1. diamond cubic Si, Crᵢ–B_{Si} complex, charge +1, spin 2, about Cs symmetry, nucleus: Si with 4 Si at 2.35 to 2.46 Å and 1 Cr at 2.47 Å, 2.47 Å from the atom with the most spin, mean of 2 alike: DFT-HSE06 (remark: the isotropic part lacks core polarization) isotropic ²⁹Si hyperfine coupling a 9.06 MHz, axial ²⁹Si hyperfine coupling b (A∥ = a + 2b) -1.71 MHz
2. 4H-SiC (P6₃mc), V_{C}–Cl_{C} complex, 4H polytype, charge +2, spin 1/2, on the quasi-cubic site of C and the quasi-cubic site of C, about C1 symmetry, nucleus: Si with 3 C at 1.87 to 1.90 Å and 1 Si at 2.65 Å, with the most spin: DFT-HSE06 (remark: the isotropic part lacks core polarization) isotropic ²⁹Si hyperfine coupling a -247 MHz, axial ²⁹Si hyperfine coupling b (A∥ = a + 2b) -32.5 MHz